Ga3AlP4 in I-42m, Ge substituting for Ga (site 2 of 2), 1 in 15 by PET-OMat-S (machine-learned potential) => ΔE_sub 0.96 eV
Li2SnGeS4 in Cm, Sb substituting for Ge, 1 in 4 by r2SCAN meta-GGA => ΔE_sub 1.83 eV
alpha-NbPd3, Cr dopant on a Pd site (site 2 of 2), 1 out of 27 by r2SCAN meta-GGA => ΔE_sub 1.08 eV
Zr-Fe-Au compound ZrFe4Au in No. 216, Al dopant on a Fe site, 1 out of 16 by r2SCAN meta-GGA => ΔE_sub -0.40 eV
Pd-Cu compound Pd2Cu13 in No. 2, Pt dopant on a Pd site, 1 out of 4 by BEEF-vdW (remark: doubtful: it includes the strain energy of another functional's geometry) => ΔE_sub -0.15 eV
ordered HfSSe0.5Te0.5 in No. 6, In dopant on a Hf site (next to 2 S, 2 Se and 2 Te), 1 out of 8 by DFT (PBEsol) (remark: doubtful: it includes the strain energy of another functional's geometry) => ΔE_sub 3.25 eV
natisite-type Na2TiGeO5, Sb dopant on a Ge site, 1 out of 4 by SevenNet-l3i5 (machine-learned potential) => ΔE_sub 2.16 eV
D019 MoCo3 in P63/mmc, Nb substituting for Mo, 1 in 6 by r2SCAN meta-GGA => ΔE_sub -0.63 eV
MgTiGa2 in P4/mmm, Al substituting for Mg, 1 in 8 by HSE06 hybrid DFT (remark: doubtful) => ΔE_sub -0.25 eV
AgIn3P2Te2 in No. 115, Ge dopant on a P site, 1 out of 8 by DFT-LDA (remark: doubtful: it includes the strain energy of another functional's geometry) => ΔE_sub 0.71 eV
ordered In0.25Ga0.5Al0.25P in No. 82, Se dopant on a P site, 1 out of 16 by SOGGA => ΔE_sub 0.54 eV
In4HgSeTe2 in P2/m, Sb substituting for Hg, 1 in 4 by DFT-LDA => ΔE_sub 0.08 eV
In2Ga3AlAs6 in Pmm2, Sn substituting for As (site 4 of 4), 1 in 12 by PET-OMat-S+D3(BJ) (machine-learned potential) => ΔE_sub 1.14 eV
L12 TaRh3, Ag dopant on a Ta site, 1 out of 8 by r2SCAN meta-GGA => ΔE_sub 3.61 eV
Co-Ni-Ga compound Co2NiGa3 in No. 123, Cu dopant on a Co site, 1 out of 8 by HSE06 hybrid DFT (remark: doubtful: it includes the strain energy of another functional's geometry) => ΔE_sub 0.39 eV
A15 trichromium silicide, In dopant on a Si site, 1 out of 8 by PET-MAD-S 1.6 (machine-learned potential) => ΔE_sub 3.48 eV